{"compound": "zinc-blende GeSi", "space_group": "F-43m", "system": "Pt on Ge's site", "method": "r2SCAN meta-GGA", "nearest-neighbor Pt-Si distance (charge state +1) [Å]": 2.35, "platinum displacement from the lattice site in the +1 charge state [Å]": 0.05, "nearest-neighbor Pt-Si distance (charge state 0) [Å]": 2.31, "platinum displacement from the lattice site in the 0 charge state [Å]": 0.18, "nearest-neighbor Pt-Si distance (charge state -1) [Å]": 2.30, "platinum displacement from the lattice site in the -1 charge state [Å]": 0.17}
{"compound": "amorphous SiO2 with 4.1 OH per nm²", "system": "reaction O-H* + Ru(EtCp)2 → O-Ru(EtCp)* + EtCpH (Ru(EtCp)2 = bis(ethylcyclopentadienyl)ruthenium) at a full inhibitor layer of tris(dimethylamino)(methyl)silane (bound by SiMe(NMe2)3 + H* → SiC5H15N2* + C2H7N; 1.4 per nm²), 1.45 nm² cell", "method": "r2SCAN+rVV10", "remark": "one patch of a glass that a learned potential made; the slab has a lower form", "q_Bader of the reacting O atom at the transition state [e]": -1.45, "q_Bader of the reacting H atom at the transition state [e]": 0.44, "q_Bader of the reacting Ru atom at the transition state [e]": 0.78, "q_Bader of the reacting C atom at the transition state [e]": -0.19}